orthorhombic strontium selenite (SrSeO3) (Pnma), (100) surface plane, 6.2 Å film
functional: LDA
remark: doubtful: it includes the strain energy of another functional's geometry
specific surface energy: 0.38 J/m2

orthorhombic BaSr2O3(100) surface (Immm), 9.2 Å film
functional: HSE06
specific surface energy: 1.10 J/m2

NaAlH4 (I41/a), (101) surface, 4.5 Å film
functional: r2SCAN+D3(BJ)-ATM
specific surface energy: 0.25 J/m2

Y3Ni2Si2 (Immm), (100) surface, 6.0 Å film
functional: r²SCAN
specific surface energy: 1.57 J/m2